DFT results

HSE06@PBE run on InI [Cmcm] finished: calculated band gap = 1.30 eV